Calculated properties

formation of HCOO* and H* from HCOOH* on the Mo(321) slab with Cp preadsorbed at a surface density of 2.4 nm⁻², 1.67 nm² cell / harmonic transition-state theory on RPBE//rev-vdW-DF2 (remark: the layer has a lower arrangement that the search missed; any barrier to entering the layer is left out) / log10 of the reactive sticking coefficient at 300 °C, neglecting site blocking by the layer: -3.2